DFT results

At the r²SCAN level, Fe7Pt6 (R-3m) shows a bulk modulus of 211 GPa.